{"compound": "monoclinic Fr4Sb2S5", "space_group": "Cm", "method": "r2SCAN+rVV10", "computed direct gap Eg^dir [eV]": 2.15}
{"compound": "monoclinic La2NiVO6", "space_group": "P21/c", "method": "HSE", "electronic band gap at the HSE06 level [eV]": 2.60}
{"compound": "tetragonal TaMoO4", "space_group": "I41md", "method": "r2SCAN+U", "density [g/cm³]": 7.85}
{"compound": "orthorhombic CoGa2O4", "space_group": "Imma", "method": "r2SCAN+U+rVV10", "largest site-resolved magnetic moment [μ_B]": 2.58, "Js [T]": 0.00, "lowest energy among non-FM spin configurations, referenced to FM [meV per magnetic atom]": -8}